* tetragonal AgCu (110) (P4/nmm, #129), 7.9 Å thin film: r2SCAN mean distance to the nearest neighbour 2.523 Å, distance between the film's outermost nuclei 6.146 Å, shortest distance between two atoms 2.394 Å